Q: What does DFT (r2SCAN) give for K₂O₂Sn (P2₁2₁2₁, #19)?
A: The mean K on-site force constant is 41 N/m, the mean Sn on-site force constant is 264 N/m and the mean O on-site force constant is 136 N/m.

Task: estimate the r2SCAN+rVV10 result for Al₄CaTe₇ (Pmn2₁, #31).
Answer: mean Ca on-site force constant 43 N/m, mean Al on-site force constant 138 N/m and mean Te on-site force constant 105 N/m

Q: What does r2SCAN+rVV10 give for AsBiSr₃ (Pmmn, #59)?
A: The mean Sr on-site force constant is 61 N/m, the mean Bi on-site force constant is 61 N/m and the mean As on-site force constant is 78 N/m.

Q: What does DFT (r2SCAN) give for strontium metatantalate (P4/mmm, #123)?
A: The mean Sr on-site force constant is 110 N/m, the mean Ta on-site force constant is 483 N/m and the mean O on-site force constant is 216 N/m.

Q: What does DFT (r2SCAN) give for V9S8 (P1)?
A: The mean V on-site force constant is 174 N/m and the mean S on-site force constant is 154 N/m.

Q: What does r2SCAN+rVV10 give for Ca₂OSb₂Sr₂ (I4/mmm, #139)?
A: The mean Sr on-site force constant is 65 N/m, the mean Ca on-site force constant is 96 N/m, the mean Sb on-site force constant is 83 N/m and the mean O on-site force constant is 87 N/m.

Task: estimate the DFT (r2SCAN) result for Os₂Si₂Y (I4/mmm, #139).
Answer: mean Y on-site force constant 92 N/m, mean Os on-site force constant 291 N/m and mean Si on-site force constant 232 N/m

Q: What does DFT (r2SCAN) give for Ba₃O₉Sc₂W (P3̄m1, #164)?
A: The mean Ba on-site force constant is 104 N/m, the mean Sc on-site force constant is 260 N/m, the mean W on-site force constant is 589 N/m and the mean O on-site force constant is 176 N/m.

Task: estimate the DFT (r2SCAN) result for MgNa₂Sn (P6₃/mmc, #194).
Answer: mean Na on-site force constant 27 N/m, mean Mg on-site force constant 59 N/m and mean Sn on-site force constant 70 N/m

Task: estimate the DFT (r2SCAN) result for L10 IrMn (P4/mmm, #123).
Answer: mean Mn on-site force constant 172 N/m and mean Ir on-site force constant 212 N/m

Q: What does DFT (r2SCAN) give for MgO₂₄Pt₃S₆ (R3, #146)?
A: The mean Mg on-site force constant is 122 N/m, the mean Pt on-site force constant is 499 N/m, the mean S on-site force constant is 1166 N/m and the mean O on-site force constant is 372 N/m.

Q: What does DFT (r2SCAN) give for D019 Ir₃Mo?
A: The mean Mo on-site force constant is 260 N/m and the mean Ir on-site force constant is 270 N/m.

Q: What does r2SCAN+rVV10 give for Ca₆NP₃ (R3̄, #148)?
A: The mean Ca on-site force constant is 93 N/m, the mean P on-site force constant is 103 N/m and the mean N on-site force constant is 104 N/m.

Task: estimate the DFT (r2SCAN) result for sphalerite (zinc(II) sulfide).
Answer: mean Zn on-site force constant 112 N/m and mean S on-site force constant 158 N/m

Q: What does DFT (r2SCAN) give for Ag₂Ba₂F₂SeTe (P4mm, #99)?
A: The mean Ag on-site force constant is 31 N/m, the mean Ba on-site force constant is 85 N/m, the mean Te on-site force constant is 85 N/m, the mean Se on-site force constant is 69 N/m and the mean F on-site force constant is 54 N/m.

Q: What does DFT (r2SCAN) give for NaLa2RuO6 (P21/c)?
A: The mean Na on-site force constant is 95 N/m, the mean La on-site force constant is 167 N/m, the mean Ru on-site force constant is 562 N/m and the mean O on-site force constant is 167 N/m.

Q: What does DFT (r2SCAN) give for O₆Sb₂W (P2₁, #4)?
A: The mean W on-site force constant is 696 N/m, the mean Sb on-site force constant is 273 N/m and the mean O on-site force constant is 227 N/m.

Q: What does DFT (r2SCAN) give for VN (I41md)?
A: The mean V on-site force constant is 433 N/m and the mean N on-site force constant is 287 N/m.

Task: estimate the r2SCAN+rVV10 result for manganese bismuth telluride (R3̄m, #166).
Answer: mean Bi on-site force constant 76 N/m, mean Mn on-site force constant 47 N/m and mean Te on-site force constant 69 N/m

Task: estimate the DFT (r2SCAN) result for GdPd2Si2 (I4/mmm).
Answer: mean Gd on-site force constant 98 N/m, mean Pd on-site force constant 116 N/m and mean Si on-site force constant 152 N/m

Q: What does DFT (r2SCAN) give for 2H delafossite AlAuO₂?
A: The mean Au on-site force constant is 195 N/m, the mean Al on-site force constant is 296 N/m and the mean O on-site force constant is 254 N/m.

Q: What does DFT (r2SCAN) give for Ba2Hf3O8 (C2/m)?
A: The mean Ba on-site force constant is 113 N/m, the mean Hf on-site force constant is 373 N/m and the mean O on-site force constant is 186 N/m.

Q: What does DFT (r2SCAN) give for TiFeP (Pnma)?
A: The mean Ti on-site force constant is 174 N/m, the mean Fe on-site force constant is 172 N/m and the mean P on-site force constant is 225 N/m.

Q: What does DFT (r2SCAN) give for olivine-type GeNaO₄Tb?
A: The mean Na on-site force constant is 59 N/m, the mean Tb on-site force constant is 241 N/m, the mean Ge on-site force constant is 591 N/m and the mean O on-site force constant is 228 N/m.